First-principles data

Compound; Space group; Functional; Remark; Result; lab value
trigonal Ga2AlNAs2; P3m1, No. 156; PET-MAD-S 1.6 (machine-learned potential); -; "elastic constant C44 42.93 GPa; Poisson's ratio (Hill average) 0.295; Vickers hardness (empirical estimate) 6.484 GPa; longitudinal speed of sound in a polycrystal 5.450 km/s; transverse speed of sound in a polycrystal 2.941 km/s; elastic Debye temperature 370.1 K"; -
half-Heusler HfPtGe; F-43m, No. 216; r²SCAN; -; "elastic constant C44 86.39 GPa; Poisson's ratio (Hill average) 0.319; longitudinal speed of sound in a polycrystal 4.484 km/s; transverse speed of sound in a polycrystal 2.310 km/s; elastic Debye temperature 287.7 K"; -
trigonal Ga5InAs6; P3m1, No. 156; PET-OMat-S (machine-learned potential); -; elastic constant C44 30.50 GPa; -
Ru4GeSi3; R3; MACE-MPA-0 (machine-learned potential); -; elastic constant C44 97.11 GPa; -
hexagonal GaNbC2; P6_3mc, No. 186; PET-OMat-S (machine-learned potential); -; "elastic constant C44 50.08 GPa; Poisson's ratio (Hill average) 0.333; longitudinal speed of sound in a polycrystal 6.215 km/s; transverse speed of sound in a polycrystal 3.113 km/s; elastic Debye temperature 435.0 K"; -
hexagonal ordered In0.5Al0.5Sn2P; P-6m2, No. 187; SevenNet-0 (machine-learned potential); -; elastic constant C44 17.07 GPa; -
cubic TaMnNiAl; F-43m, No. 216; GGA-PBE; -; "elastic constant C44 110.1 GPa; Poisson's ratio (Hill average) 0.345; longitudinal speed of sound in a polycrystal 5.390 km/s; transverse speed of sound in a polycrystal 2.623 km/s; elastic Debye temperature 369.5 K"; -
tetragonal Fe2Co2Ni; I4mm, No. 107; MACE-MPA-0 (machine-learned potential); -; elastic constant C44 130.7 GPa; -
trigonal ordered GaP0.25As0.5Sb0.25; P3m1, No. 156; GFN1-xTB (tight binding); -; "elastic constant C44 22.07 GPa; Poisson's ratio (Hill average) 0.303; Vickers hardness (empirical estimate) 4.032 GPa; longitudinal speed of sound in a polycrystal 4.404 km/s; transverse speed of sound in a polycrystal 2.342 km/s; elastic Debye temperature 267.2 K"; -
hcp Pd; P6_3/mmc, No. 194; PET-OMAD-S (machine-learned potential); -; "elastic constant C44 28.78 GPa; Poisson's ratio (Hill average) 0.417; longitudinal speed of sound in a polycrystal 4.465 km/s; transverse speed of sound in a polycrystal 1.682 km/s; elastic Debye temperature 232.5 K"; "Pd (Fm-3m): longitudinal speed of sound = 4.599 km/s (298 K, quasi-isotropic), transverse speed of sound = 1932 m/s (polycrystal, 293 K); Pd (fcc, Fm-3m): Poisson's ratio = 0.39 (298 K, annealed); Pd (phase not stated, 3-layer polytype): Debye temperature = 275 K (calorimetric, Debye curve fitted where Cm = half of 3R)"
Sm2AuAgSb4; P-4m2; PET-OMat-S (machine-learned potential); not the ground state; elastic constant C44 33.35 GPa; -
tetragonal ordered In0.25Ga0.25Al0.5Sb; P-4m2, No. 115; PET-OMat-S (machine-learned potential); -; elastic constant C44 31.87 GPa; -